DFT results

compound & symmetry & theory & position of the reflectivity dip [nm] & reflectance at the dip [%] \\
\hline
La$_{2}$Pd$_{2}$Sn intermetallic & P4/mbm, no. 127 & DFT (r2SCAN) & 540 & 41 \\
ZrTa$_{14}$W intermetallic & Cmmm, no. 65 & DFT (r2SCAN) & 540 & 37 \\
Sc4ZrN5 & Immm & DFT (r2SCAN) & 700 & 2 \\
Ru$_{2}$Ir intermetallic & Cm, no. 8 & DFT (r2SCAN) & 670 & 65 \\
Mg2TiFeRh4 & P4/mmm & DFT (r2SCAN) & 610 & 54 \\
Ba$_{6}$AgZn$_{5}$ intermetallic & Cmmm, no. 65 & DFT (r2SCAN) & 630 & 44 \\
Sr5Mg4Al & P4/mmm & DFT (r2SCAN) & 660 & 53 \\
Rh$_{2}$VSn intermetallic & I4/mmm, no. 139 & DFT (r2SCAN) & 580 & 47 \\
barium zinc germanide (BaZnGe) & P6$_{3}$/mmc, no. 194 & DFT (r2SCAN) & 470 & 33 \\
Li$_{2}$Ca$_{3}$Al intermetallic & P-3m1, no. 164 & DFT (r2SCAN) & 560 & 44 \\
Zn$_{2}$GaAl$_{9}$ intermetallic & P4/mmm, no. 123 & DFT (r2SCAN) & 720 & 77 \\
YNiBi2 & P4/nmm & DFT (r2SCAN) & 390 & 42 \\
Sr2Ga3Sn & Fmmm & DFT (r2SCAN) & 450 & 41 \\
Sr$_{3}$Mg$_{2}$Au$_{4}$Ga$_{2}$ intermetallic & P-3m1, no. 164 & DFT (r2SCAN) & 700 & 63 \\
calcium iridium silicide (Ca$_{2}$IrSi) & R3m, no. 160 & r²SCAN+rVV10 & 720 & 39 \\
rubidium gallium arsenide (Rb$_{5}$GaAs$_{2}$) & R-3m, no. 166 & r²SCAN+rVV10 & 720 & 3 \\